DFT results

Na₂O₁₂Se₄Zn₃ (No. 15), on the r2SCAN structure by G0W0@HSE06 -> computed least direct gap 6.85 eV
S₁₁Ta₂Tl₄ (No. 2) by HSE06+D3 -> computed least direct gap 2.13 eV